{"compound": "FeMnP2", "space_group": "P2_1/m", "method": "r2SCAN", "per-atom electron population of the occupied Mn(3d) states": 5.9, "occupied Mn 3d band centre relative to E_F [eV]": -2.66, "per-atom electron population of the occupied Fe(3d) states": 7.0, "occupied Fe 3d band centre relative to E_F [eV]": -2.55, "per-atom electron population of the occupied P(3p) states": 3.6, "occupied P 3p band centre relative to E_F [eV]": -5.08}
{"compound": "InTi6Sb", "space_group": "Pm-3", "method": "r2SCAN", "mean Bader basin volume V_Bader of Ti [Å^3]": 14.9, "mean Bader basin volume V_Bader of In [Å^3]": 27.2, "mean Bader basin volume V_Bader of Sb [Å^3]": 29.7}